{"formula": "Cr2 Hf2 N6 Nb1 Ti1", "sg": "C2", "xc": "BEEF-vdW", "remark": "doubtful: it includes the strain energy of another functional's geometry", "ΔH_mix relative to CrTiHfN3 (Imm2) and CrNbHfN3 (Imm2) [meV atom⁻¹]": -1.010}